Within rev-vdW-DF2, Hg4Se3S (Cm) is found to have a strong-absorption onset (α = 10 μm⁻¹) of 1.937 eV, a n(589 nm) of 4.286, an optical extinction coefficient at a wavelength of 589 nm of 0.800, a n(193 nm) of 0.980 and an optical extinction coefficient at a wavelength of 193 nm of 1.722. Within HSE06+BSE, C4H6N4O3S2 (P-1) (at 3 gigapascals) is found to have a binding energy of the first direct exciton of 1.520 eV, a spectral position of the lowest-energy bright exciton of 3.534 eV and a refractive index at 589 nm including excitonic effects of 1.960. LaGd5IrSe2 (Amm2) was studied in BEEF-vdW, where its calculated VBM–CBM gap equals 0.0 eV. A15 Fe was studied in GGA-PBEsol, where its total magnetic moment per atom equals 2.1 Bohr magnetons per atom. Experimentally, Fe (bcc ferrite (α)) has a saturation moment per atom of 2.22 μB. Mo2N (P-31m) was studied in MACE-MPA-0 (machine-learned potential), where its K0 equals 290 GPa. As measured, Mo2N (phase not stated) has a bulk modulus of 301 GPa. SiNH6F (R3m) (at 2 gigapascals) was studied in B3PW91, where its calculated smallest valence-to-conduction band gap at the same k-point equals 7.006 eV and its 50th-percentile optical transition energy equals 12.50 eV. Co4PtNi5 (C2/m) was studied in BEEF-vdW, where its total magnetic moment per atom equals 1.0 Bohr magnetons per atom. alpha-WCl6 (at 1.5 gigapascals) was studied in r2SCAN+rVV10, where its calculated VBM–CBM gap equals 1.7 eV.